Calculated properties

crystal	case	theory	remark	result
a free-standing (100) film of 6 cation layers cut from monoclinic (P21/c) HfO2	at -3% biaxial strain, bare	one-shot HSE06 on r²SCAN+rVV10 orbitals and geometries	this method missed its lab check; the k-mesh can miss a band edge	ionisation energy I from bulk E$_{v}$ (mean of top and bottom faces) 8.60 eV
isolated slab with 3 metal-atom layers built from bulk P21/c Hf$_{0.5}$Zr$_{0.5}$O$_{2}$ in the ($\bar{1}$01) orientation	clean surfaces, Hf and Zr occupying alternate lattice planes	r²SCAN+rVV10	not checked against measurements; the film left that phase as it relaxed, and what it became depends on the search; the k-mesh can miss a band edge	ionisation energy I (mean of top and bottom faces) 7.17 eV; E$_{vac}$ − E$_{CBM}$ averaged over both faces 2.92 eV; calculated band gap (counting any surface states) 4.2 eV
polar o-phase (Pca21) ZrO$_{2}$ (110) film with 8 layers of metal ions and vacuum on both sides	polarization along c, H$_{2}$O adsorbed on both sides, 2 per side per 37 Å² surface cell	one-shot HSE06 on r²SCAN+rVV10 orbitals and geometries	not checked against measurements; sensitive to the arrangement of H; the k-mesh can miss a band edge	ionisation energy I (mean of top and bottom faces) 7.49 eV; E$_{vac}$ − E$_{CBM}$ averaged over both faces 1.71 eV; calculated band gap (counting any surface states) 5.8 eV